First-principles data

[r²SCAN+rVV10] hydroxylated wurtzite ZnO(0001), with 5.6 bridging OH per nm², Cl atom (in Cl5Si2; bonded to Si; one of 5 alike) of reacted Si2Cl6 (split into Cl5Si2 (on O) and Cl (on Zn)), coverage 0.92 per nm² (remark: the slab has an unscreened polarization field; other products may be lower): Cl–Si bond length = 2.04 angstrom, vertical position with respect to the top non-H surface atom prior to adsorption = 4.5 angstrom